Computed values

With r2SCAN+rVV10, we obtain for the etch step *Mg + *OH + HBr(g) → *Mg-Br + H2O(g) (HBr turning OH into H2O) on hydroxylated MgO(111), with 13.1 bridging OH per nm² (0.91 nm² supercell) a length of the new Mg-Br bond in the product of 2.96 Å.